| formula | system | method | remark | core-level Al 2p3/2 binding energy (from the vacuum level of the adsorbate-free surface, calibrated to one measured line) [eV] |
|---|---|---|---|---|
| pristine (0001) facet of α-phase Al2O3 | surface Al atom (bonded to 3 O, and to N of the adsorbate; 0.3 Å above the adsorbate-free surface's top heavy atom; one of 2 alike) beside reacted Ta(NMe2)5 (split into C8H24N4Ta (on Al and O) and C2H6N (on Al)), coverage 0.73 per nm² | PBEsol ΔSCF on r²SCAN+rVV10 geometries | its lab check passed, but had no case like this; its calibration, in a metal, may not carry over; other products may be lower | 77.86 |